First-principles data

Compound  Space group  System  Functional  Remark  Surface energy [J/m2]
Hf3ZrC2N2  R3m  (11-20) surface, 4.8 Å film  HISS  doubtful: it includes the strain energy of another functional's geometry  3.79
orthorhombic RhV(100) slab  Cmmm, orthorhombic  11.5 Å thick film  r2SCAN  -  3.11